r2SCAN gives the substitutional-interstitial Ni-O pair (Ni on the Cu site) in cubic Cu (space group #225) (supercell of 108 sites, pair distance 3.15 Å, 3 shared host neighbours, O with 6 neighbouring Cu) a change in total relaxation volume on association of the two defects of -0.2 Å^3, a maximum host-atom displacement of 0.18 Å, a Bader charge on Ni of -0.07 e, a shortest nickel-copper distance of 2.49 Å, a Ni off-site displacement of 0.05 Å and a Bader charge on O of -1.14 e.